Computed values

Compound & Symmetry & Case & Method & Remark & Result \\
\hline
MnSc$_{3}$N & #167 & - & PBEsol & - & density 4.137 g/cm3; mean NN distance 2.303 Å; unit-cell parameter a 6.131 Å; length of lattice vector c 15.08 Å; average distance d$_{avg}$ from Mn to the 3 nearest atoms 2.726 Å \\
CuIrCa$_{2}$N & #123 & neutral Cu vacancy (VCu), 30-atom cell, from the pure elements & PBEsol & - & energy of formation -0.12 eV \\
HfZr3Mo2Ge4 & Amm2 & - & r2SCAN & - & density 8.758 g/cm3; mean NN distance 2.617 Å; unit-cell parameter a 3.816 Å; lattice parameter b 9.641 Å; length of lattice vector c 9.632 Å; average distance d$_{avg}$ from Hf to the 6 nearest atoms 2.776 Å \\
ZrPdAs$_{2}$(1 0 0) slab & #129 & 13.5 Å film & r2SCAN+SOC & doubtful: it includes the strain energy of another functional's geometry & surface energy γ 1.29 J/m² \\